formula	symmetry	theory	opposite-spin valence band edge below the VBM [eV]	opposite-spin CBM relative to the overall CBM [eV]
CoC4O4·6H2O	P21/c	r2SCAN+U+rVV10	0.08	0.02
VAsO4	P21/c, no. 14	r2SCAN	2.30	1.05
GeMoO4	I41md, no. 109	r2SCAN+U	1.41	1.29
BaAuPuS3	Cmcm, no. 63	r2SCAN	1.26	0.61